With N12, we obtain for MgHg4STe2Se2 in Pm (remark: doubtful: it includes the strain energy of another functional's geometry) a mixing enthalpy with respect to R3m MgHg4SSe4 and R3m MgHg4STe4 of 6.931 meV atom⁻¹.